crystal	space group	system	functional	calculated band gap [eV]	observed
Ni₃Si	Fm3̄m, no. 225	-	DFT-HSE06	0.00	Ni3Si (Pm-3m): band gap 0 eV (metallic, no gap)
Al₇Cu	Pmmm, no. 47	-	DFT (LDA)	0.00	-
CrB-type BTa	-	+0.75% uniaxial strain along [001]	DFT-HSE06	0.00	unstrained BTa (Cmcm): band gap 0 eV (a metal, no gap)
Ca4PAsBr2	P2/m	-	WC	1.41	-
AsLi₂Se₄Tl	I4̄2m, no. 121	-	DFT-HSE06	1.55	-
CdCs₂S₂	Ibam, no. 72	+1.6% biaxial strain in the (010) plane	r2SCAN+D3(BJ)-ATM	2.72	-
double perovskite Ba2MgWO6	Fm-3m	-	DFT-HSE06	4.34	-
TiAu4	I4/m	+1.6% biaxial strain in the (110) plane	DFT-PBEsol	0.00	-